DFT results

With HSE06 on r2SCAN geometries, we obtain for an In atom (neighbours O at 2.06, 2.09, 2.13, 2.18 and 2.27 Å; nearest metal Ga at 2.95 Å; 5.28 Å from the defect) at an O vacancy holding one H (charge 0; as H on metal; the missing O was bonded to 2 In and 1 Zn; nearest metals In at 1.9 Å, In at 2.2 Å, Zn at 2.4 Å, Ga at 3.4 Å and Ga at 3.6 Å) in amorphous InGaZnO4 (remark: a learned potential made the glass; it may ionize in a larger cell; this form is never the stable one in HSE06) a spin-up minus spin-down s-electron count in the atomic PAW sphere of 0.003 electrons, a p-projected spin density integrated over the atomic PAW sphere of 0.001 electrons and a l = 2 spin population in the atom's PAW augmentation sphere of 0.000 electrons.